DFT results

GGA-PBEsol gives the (11-20) surface of HgZnSeTe [P3m1] (4.3 Å film) an electron affinity (EA) of 3.61 eV.

r²SCAN gives the (11-20) trigonal MgZn2SSe2 surface [P3m1] (t_film = 6.0 Å) a γ_surf of 0.48 J/m^2.